First-principles data

compound & space group & case & functional & result \\
\hline
HfTaSe & No. 129 & 2D slab, thickness 1 layer & r2SCAN+D3(BJ) & average nearest-neighbor distance 2.753 Å; out-of-plane distance between the outermost atoms 7.185 Å; lattice parameter a 3.474 Å \\
TlMnCl3 & Pnma & (010) surface, 7.5 Å film & DFT-HSE06 & average nearest-neighbor distance 2.511 Å; separation of the film's two opposite outermost atomic planes 7.010 Å; shortest interatomic distance 2.310 Å \\